Simulation summary

We ran r2SCAN+rVV10 on a single Zn atom adsorbed on a suspended 2H-WSe$_{2}$ monolayer (remark: not checked against measurements) and found that its formation energy when neutral (from hcp Zn) is 1.50 eV.

When free-standing 2H-WS$_{2}$ monolayer with Ta at the S site is calculated with HSE06 hybrid DFT (remark: a lower bound, as the guest's own compounds aren't counted; not checked against measurements), the formation energy when neutral (W-rich, with Ta from bcc Ta) is 3.94 eV and the formation energy when neutral (S-rich, with Ta from bcc Ta) is 5.32 eV.

We ran rev-vdW-DF2 on free-standing 2H-MoSe$_{2}$ ML with Cr at one Mo site and an H atom adsorbed beside it (remark: the same atoms are lower as another defect; its spin or shape changed in this method; a lower bound, as the guest's own compounds aren't counted; not checked against measurements) and found that its formation energy when neutral (Mo-rich, with Cr from bcc Cr and H from H2 gas) is 1.96 eV and its formation energy when neutral (Se-rich, with Cr from bcc Cr and H from H2 gas) is 0.11 eV.

When Co on Mo's site beside a vacancy of Te in free-standing monolayer 2H-MoTe2 is calculated with r2SCAN+rVV10 (remark: not checked against measurements), the formation energy when neutral (from hcp Co, bcc Mo and solid Te) is 3.17 eV.

When a freestanding InSe monolayer with one Se atom replaced by NO is calculated with HSE06 hybrid DFT (remark: not checked against measurements), the formation energy when neutral (from N2 gas, O2 gas and solid Se) is 1.71 eV.